DFT results

crystal, space group, functional, remark, transverse elastic wave velocity in the polycrystal [km/s], θ_D from the mean sound velocity [K]
Co3GaZr8, P422, MACE-MPA-0 (machine-learned potential), -, 1.886, 238.1
CsK3Au4, Im-3m, PET-OMAD-S+D3(BJ) (machine-learned potential), -, 1.195, 130.7
Au6CoGa6Ni2, R3, PET-OMat-S (machine-learned potential), -, 1.132, 148.5
BaFe2H6, P6/mmm, PBEsol, -, 2.802, 433.5
AsAu3Ba6Sb2, Immm, PBE0-1/3, -, 1.729, 176.2
BiBrClO8Sb4Y, I4mm, SevenNet-0 (machine-learned potential), -, 1.971, 256.7
AlLa2Si, Amm2, PBEsol, -, 2.115, 236.9
AlBaGaS3Se, Aem2, PET-OMAD-S+D3(BJ) (machine-learned potential), -, 2.172, 248.1
AlMg3O8ScSi, Cm, MACE-MPA-0+D3(BJ) (machine-learned potential), -, 4.439, 676.9
Ag3AuTa6, Amm2, EAM (force field), doubtful: it relaxed to a cell whose proportions differ from the given one's by over 8%, 1.770, 225.2
Ta2NbTe4, Pm, PET-OMat-S (machine-learned potential), -, 1.928, 214.4
AlAuSSe, Cm, MACE-MPA-0 (machine-learned potential), -, 1.883, 226.5